{"formula": "low-density a-InGaZnO4 model with ρ = 4.75 g·cm⁻³", "case": "O atom (bonded to 1 In and 1 Ga at 1.77 to 1.98 Å), defect-free, quenched sample 4", "xc": "r2SCAN", "remark": "such values missed their lab check; a learned potential made the glass", "nuclear quadrupole coupling constant C_Q of ¹⁷O [MHz]": -6.13, "EFG asymmetry parameter η": 0.60}